{"formula": "OH-terminated amorphous SiO₂ (4.1 OH nm⁻²)", "case": "band of the symmetric N-C stretch of CH3 bonded to N (one mode per cell) at the reacting site before the step O-H* + (O)2Hf(C5H5)(NMe2)* → (O)3Hf(C5H5)* + HNMe2 (earlier: HfCp(NMe2)3 binds at O-H and loses NMe2 as HNMe2, then the grafted group loses NMe2 as HNMe2 to another O-H), 1.5 nm² cell", "xc": "DFT-PBEsol", "remark": "not checked against measurements; one small patch, and a learned potential made the glass", "IR intensity per cell with the field normal to the surface [km/mol]": 13}
{"formula": "OH-covered monoclinic HfO₂(1̄11) (2.3 terminal OH nm⁻², 2.3 bridging OH nm⁻²)", "case": "band of the Hf-O stretch of O bonded to three Hf and Si (one mode per cell) at the reacting site after the step O-H* + SiCl4 → O-SiCl3* + HCl, 1.3 nm² cell", "xc": "DFT-PBEsol", "remark": "not checked against measurements; the product may have lower forms; less sure, as it couples to atoms that were held; rough, from few k-points", "IIR per cell (in-plane, x + y) [km/mol]": 7.2}
{"formula": "clean Si(001)-2×1", "case": "band of the symmetric Si-Cl stretch of Cl bonded to Si (mixed with the motion of the slab's own bonds; Ge-Si stretch of Si bonded to three Cl and Ge; the lower in wavenumber of 2 such; one mode per cell) at the reacting site after the step SiHCl3(g) → SiCl3* + H* (at the two atoms of one dimer (bare Si and bare Ge)), 2.4 nm² cell", "xc": "DFT-PBEsol", "remark": "not checked against measurements; the product may have lower forms; less sure, as it couples to atoms that were held; rough, from few k-points", "IIR per cell (in-plane, x + y) [km/mol]": 2.9}
{"formula": "Ru(0001) surface with a (2×2) overlayer of O in hcp hollows at 0.25 ML coverage", "case": "band of the bend of CH bonded to two C and Ru (mixed with the C-C stretch of CH bonded to two C and Ru; the highest in wavenumber of 5 such; 3 modes per cell) at the reacting site after the step RuCp2 → C10H9Ru* + H* (RuCp2 dissociates at a C-H bond of a ring), 1.0 nm² cell", "xc": "DFT-PBEsol", "remark": "not checked against measurements; the product may have lower forms", "IR intensity per cell with the field normal to the surface [km/mol]": 1.4}
{"formula": "OH-terminated amorphous InGaZnO₄ (6.9 OH nm⁻²)", "case": "band of the In-O stretch of OH bonded to Al and In (mixed with the skeletal bend at Al bonded to two C and two O; one mode per cell) at the reacting site after the step O-H* + AlMe3 → O-AlMe2* + CH4, 1.2 nm² cell", "xc": "r²SCAN+rVV10", "remark": "not checked against measurements; one small patch, and a learned potential made the glass; the product may have lower forms", "IR intensity per cell with the field normal to the surface [km/mol]": 0.4}
{"formula": "bare Mo(110)", "case": "band of the umbrella of CH3 bonded to Al (one mode per cell) at the reacting site after the step AlMe2(OiPr) → AlMe(OiPr)* + Me*, 1.1 nm² cell", "xc": "DFT-PBEsol", "remark": "not checked against measurements; the product may have lower forms", "IR intensity per cell with the field normal to the surface [km/mol]": 12}
{"formula": "(2×1)-reconstructed Ge(100) surface with each dimer capped by one SH and one H and all SH on the same side of the row", "case": "band of the S-H stretch of weakly hydrogen-bonded SH bonded to Ge (the higher in wavenumber of 2 such; one mode per cell) at the reacting site after the step S-H* + Hf(NMe2)4 → S-Hf(NMe2)3* + HNMe2, 1.3 nm² cell", "xc": "rev-vdW-DF2", "remark": "not checked against measurements; the product may have lower forms", "IR intensity per cell with the field normal to the surface [km/mol]": 0.0}
{"formula": "Al₂O₃(0001) (α phase, bare surface)", "case": "band of the Al-O stretch of O bonded to two Al and Hf (one mode per cell) at the reacting site after the step HfCl4 → HfCl3* + Cl*, 1.4 nm² cell", "xc": "rev-vdW-DF2", "remark": "not checked against measurements; other bonds also changed, which the equation doesn't show; the product may have lower forms; less sure, as it couples to atoms that were held", "IR intensity per cell with the field normal to the surface [km/mol]": 57}
{"formula": "a-Si₃N₄ surface (4.3 NH₂ nm⁻², 4.3 NH nm⁻²)", "case": "band of the bend of NH bonded to two Si (mixed with the rock of CH3 bonded to N; antisymmetric Si-N stretch of NH bonded to two Si; one mode per cell) at the reacting site after the step N-H* + Hf(NMe2)4 → N-Hf(NMe2)3* + HNMe2, 1.2 nm² cell", "xc": "DFT-PBEsol", "remark": "not checked against measurements; one small patch, and a learned potential made the glass; the product may have lower forms", "IR intensity per cell with the field normal to the surface [km/mol]": 1.9}
{"formula": "clean Ir(111) surface", "case": "band of the C-C stretch of CH2 bonded to C and Ir (one mode per cell) at the reacting site after the step Ru(EtCp)2 → C14H17Ru* + H* (Ru(EtCp)2 dissociates at a C-H bond of an ethyl's CH3), 1.0 nm² cell", "xc": "rev-vdW-DF2", "remark": "not checked against measurements; the product may have lower forms", "IR intensity per cell with the field normal to the surface [km/mol]": 0.3}
{"formula": "(NH₂ + H)/GaN(101̄0) at full coverage (one NH₂ atop each surface Ga, one H atop each surface N)", "case": "band of the N-H stretch of hydrogen-bonded NH bonded to Ga and Hf (one mode per cell) at the reacting site after the step N-H* + HfCl4 → N-HfCl3* + HCl, 1.0 nm² cell", "xc": "DFT-PBEsol", "remark": "not checked against measurements; the product may have lower forms; rough, from few k-points", "IIR per cell (in-plane, x + y) [km/mol]": 1300}